Calculated properties

bare, unpassivated (10$\bar{1}$0) GaN, surface N atom (bonded to 3 Ga, and to Si of the adsorbate; 0.2 Å above the adsorbate-free surface's top heavy atom) beside reacted SiCl4 (split into Cl3Si (on Ga and N) and Cl (on Ga)), at a coverage of 1.01/nm² by r²SCAN on r²SCAN+rVV10 geometries (remark: other products may be lower) → Bader charge of N (ground state) -1.88 e, Bader charge of N (with the core hole, counting its charge) -1.51 e
TiN(111), with a full layer of NH in the places of the next N, surface N atom (bonded to H and 3 Ti, and to Ti of the adsorbate; 0.1 Å above the adsorbate-free surface's top heavy atom; one of 2 alike) beside the adsorbed product of the step N-TiCl3* + H → N-TiCl2* + HCl (earlier: TiCl4 binds at N-H and loses Cl as HCl), coverage 1.08 per nm² by r²SCAN on r²SCAN+rVV10 geometries (remark: an idealized termination; the product may have lower forms) → Bader charge of N (ground state) -1.59 e, Bader charge of N (with the core hole, counting its charge) -1.40 e
clean Ge(100)-p(2×2) with buckled dimers, N atom (in C9H17N2Zr; bonded to 2 C and Zr, and to Ge of the surface) of the adsorbed product of the step ZrCp(NMe2)3 → Zr(C5H5)(NMe2)2* + NMe2*, at a coverage of 0.78/nm² by r²SCAN on r²SCAN+rVV10 geometries (remark: the product may have lower forms) → Bader charge of N (ground state) -1.32 e, Bader charge of N (with the core hole, counting its charge) -1.23 e, adsorbate's gain of Bader electrons with the core hole (which overstates the charge transfer) 0.34